According to HSE06 ΔSCF on r²SCAN+rVV10 geometries, a surface In atom (bonded to 5 O, and to F of the adsorbate; 0.8 Å below the adsorbate-free surface's top heavy atom; one of 2 alike) beside reacted HF (split into F (on In) and H (on O)) on bixbyite In2O3 exposing an adsorbate-free (111) plane (coverage 0.56 per nm²) (remark: its lab check passed, but had no case like this; other products may be lower) has an In 3d5/2 CLS relative to the substrate component of 0.22 eV.

At the PBEsol ΔSCF on r²SCAN+rVV10 geometries level, a surface In atom (bonded to 3 As, and to O of the adsorbate; 0.6 Å below the adsorbate-free surface's top heavy atom; one of 2 alike) beside the adsorbed product of the step MoO2Cl2 → MoO2Cl* + Cl* on clean InAs(110) (coverage 0.64 per nm²) (remark: its lab check passed, but had no case like this; the product may have lower forms) shows an In 3d5/2 CLS relative to the substrate component of 0.07 eV.

According to RPBE ΔSCF on r²SCAN+rVV10 geometries, an In atom (in CH3In; bonded to C, and to 2 Ti of the surface) of the adsorbed product of the step InMe2* → InMe* + Me* (earlier: InMe3 dissociates at its bond to Me) on bare TiN(100) (coverage 0.86 per nm²) (remark: not checked against measurements; the program warned about the relaxation's electronic state; the product may have lower forms) has a work-function-corrected In 3d5/2 core-level shift relative to In bonded to 3 C in gaseous InMe3 (adsorbate-free surface Φ added) of -3.28 eV.